Calculated properties

1. VNa3OS3 in Pnma, orthorhombic, temperature: 80: Boltzmann equation in r2SCAN+rVV10 directionally averaged lattice thermal conductivity κL at 80 K from the r2SCAN phonon BTE 7.44 W/(m·K), minimum over directions of the lattice thermal conductivity κl at 80 K from r2SCAN Boltzmann transport 4.77 W/(m·K), max-to-min anisotropy ratio of the phonon thermal conductivity at 80 K from r²SCAN BTE calculations 2.10, mean phonon Γ/ω at 80 K (r2SCAN BTE) 1.04 %, wave-like tunneling fraction of the lattice thermal conductivity at 80 K from the Boltzmann transport equation with r2SCAN 1.57 %